DFT results

[r2SCAN] Ni2Pd3Au in P4mm: enthalpy of formation = -0.02 eV per atom
[r2SCAN] triclinic chromium nitride (Cr₇N) in P1̄, treated as non-magnetic: enthalpy of formation = 0.15 eV per atom